Computed values

We ran DFT-r2SCAN on Ca2RhCu3 (Cm) and found that its bulk modulus K is 75 GPa.
We ran r2SCAN+rVV10 on chalcopyrite CdP2Si and found that its bulk modulus K is 86 GPa. In experiments on it, the bulk modulus is 97 GPa (chalcopyrite).
When SeSi (Cmc2_1) is calculated with DFT-r2SCAN, the bulk modulus K is 22 GPa.
We ran DFT-r2SCAN on C36 HfZn2 and found that its bulk modulus K is 122 GPa.
We ran DFT-r2SCAN on Li5GaF8 (P4332) and found that its bulk modulus K is 61 GPa.
We ran DFT-r2SCAN on MoZn3 (Pm-3m) and found that its bulk modulus K is 154 GPa.
When V2SnC MAX phase (P63/mmc) is calculated with DFT-r2SCAN, the bulk modulus K is 138 GPa.
We ran r2SCAN+U on BCo3O7P (Cm) and found that its bulk modulus K is 108 GPa.